{"formula": "F on O's site in amorphous In-Zn oxide (In:Zn = 1:2)", "case": "at an O site originally bonded to Zn at 1.86 Å, Zn at 1.90 Å, Zn at 1.90 Å", "xc": "r2SCAN", "remark": "a learned potential made the glass; not checked against measurements; one site in one model", "Fermi level, counted upwards from the conduction band minimum, at which the ion takes two electrons and parts into a neutral O vacancy and a distant ion (charge +1) [eV]": 0.60}
{"formula": "hydroxylated α-Al2O3(1-102), with 4.1 terminal OH and 4.1 bridging OH per nm²", "case": "Cl atom (bonded to Hf; accepting an H bond from O; one of 2 alike) of intact adsorbed HfCl4, coverage 0.82 per nm²", "xc": "r²SCAN+rVV10", "remark": "a bond of the surface opens", "bond length Cl-Hf [Å]": 2.41, "hydrogen-bond length from H to its acceptor (accepted from O) [Å]": 2.56, "height above the adsorbate-free surface's top heavy atom [Å]": 2.3}
{"formula": "oxygen-vacancy–hydrogen complex near the interface of Al2SiO5-capped GaN(0001)", "case": "0.8 Å into the amorphous Al2SiO5 from interface 1, the Ga face, (0001), of GaN against Al2SiO5", "xc": "HISS", "remark": "one site in one model; one charge is only metastable; the passivant doesn't stay bonded at the defect; the same calculation in HSE06 missed its lab check", "transition level above valence band of GaN (+3/+2) [eV]": 4.65, "transition level above valence band of GaN (+2/+1) [eV]": -0.08}
{"formula": "interstitial O near the interface of amorphous ZrO2 on amorphous Al2O3", "case": "4.9 Å into the amorphous Al2O3 from interface 1, bonded to 2 Al + 1 O at charge +2, bonded to 4 Al at charge -2, Fermi level at the VBM of amorphous ZrO2, against O2 molecules", "xc": "HSE06", "remark": "one site in one model; not converged with the cell's size; not checked against measurements", "formation energy (charge +2) [eV]": -0.25}
{"formula": "A-La2O3", "case": "Zr at the La position complexed with an O vacancy (Zr_{La}–V_{O}), charge 0, spin 1/2, on the O site with 4 La at a mean 2.39 Å, about Cs symmetry, nucleus: La with 6 O at 2.34 to 2.78 Å, 3.76 Å from the atom with the most spin", "xc": "r²SCAN on HSE06 geometries", "remark": "hardly checked against measurements for such a metal; this charge is never the stable one; the orbital term is left out, and may be large; the isotropic part lacks core polarization", "isotropic ¹³⁹La hyperfine coupling a [MHz]": 130, "axial ¹³⁹La hyperfine coupling b (A∥ = a + 2b) [MHz]": 13.4}
{"formula": "the reaction Al(CH3)Cl2* → Al(CH3)Cl* + Cl* on Al/Cu-terminated η2-CuAl(001) (axes b < c < a)", "xc": "harmonic transition-state theory on r²SCAN+rVV10//rev-vdW-DF2", "remark": "the same calculation in rev-vdW-DF2 missed its lab check on barriers", "log10 of the forward rate constant in s⁻¹ (200 °C)": 5.5, "log10 of the forward rate constant in s⁻¹ (300 °C)": 6.9, "log10 of the forward rate constant in s⁻¹ (400 °C)": 7.8, "log10 of the backward rate constant in s⁻¹ (300 °C, per site at unit coverages)": 9.5, "log10 of the reaction probability per collision from the gas (300 °C)": 0.0}
{"formula": "rock-salt MgO", "case": "Cu at the Mg position (Cu_{Mg}), charge 0, spin 1/2, about D4h symmetry, nucleus: Mg with 6 O at 2.06 to 2.11 Å, 4.22 Å from the atom with the most spin, mean of 4 alike", "xc": "PBEsol on HSE06 geometries", "quadrupole coupling eQVzz/h of ²⁵Mg [MHz]": -1.71, "net spin on the atom (in its Voronoi cell) [electrons]": 0.002}
{"formula": "a-In–Ga–Zn–O with cation ratio In:Ga:Zn = 1:4:1", "case": "O atom (bonded to 1 In and 2 Ga; 3.07 Å from the defect) at an O vacancy with one H 2.5 Å away (charge +1; as H on metal; the missing O was bonded to 3 Ga; the metals nearest to the vacant site are Ga at 1.8 Å, Ga at 2.2 Å, Ga at 2.3 Å, Zn at 2.8 Å and Ga at 3.1 Å)", "xc": "r2SCAN", "remark": "not checked against measurements; a learned potential made the glass; without the cell's charged background, about 0.2 eV higher per unit of positive charge; with the core hole its sign may differ", "initial-state O 1s binding-energy shift (relative to its element's mean in the defect-free film) [eV]": 0.26, "initial-state O 1s binding-energy shift (relative to the same atom without the defect) [eV]": -0.11}